| Compound | Method | Result |
|---|---|---|
| GaAs, doped with 10^17.23 cm⁻³ Be, grown at 650 °C with anion share 0.57 and 10^−1 bar of hydrogen, annealed at 550 °C | VASP (PBEsol with hybrid band edges) | log₁₀(p/cm⁻³) 17.20; acceptor ionization energy EA 0.0202 eV; log10 of the compensating charge density in e/cm³ 13.25; dopant supersaturation -0.951 eV |
| Si: the Si(001) surface with 1 Ge and 3 H added, structure e39394 | Our DFT code (PBEsol) | E_rel (start = 0) -0.29 eV |